First-principles data

[GGA-PBE] Na4O12IBr3 (R3) (remark: doubtful: it includes the strain energy of another functional's geometry): energy relative to the composition-weighted average of NaO3Br and NaO3I in their P213 forms = 3.039 meV atom⁻¹